Crystal	Space group	Case	Functional	Remark	Atomic volume [A^3/atom]
lithium indium telluride (LiInTe2)	R-3m	-	r2SCAN-L	-	27.3
LiSnSb	P3m1	-	DFT-LDA	-	24.8
CuAu2NiIn	P3m1	-	GGA-PBEsol	-	17.0
HfGe3S2Se6	Pm	-	HSE06+D3(BJ)	-	21.7
PdNiAgIn2	P3m1	-	HSE06 hybrid DFT	-	18.2
Ca2NI	P63/mmc	+2% biaxial strain parallel to (10-10)	r2SCAN meta-GGA	-	23.4
CuAl3	Pm-3m	-	r2SCAN meta-GGA	-	14.7
HfPdAgAl	F-43m	under 20 GPa pressure	GGA-PBEsol	-	15.0
Hf4PdHg	P4/mmm	-	TM	-	20.0
YRh2GaBC	Fmm2	-	PET-MAD-S 1.6 (machine-learned potential)	-	14.5
SeICl	P1	-	DFT-LDA	doubtful: it relaxed to a cell whose proportions differ from the given one's by over 8%	33.7
Cd2HgZnSe3S	Pmm2	-	GGA-PBEsol	-	25.8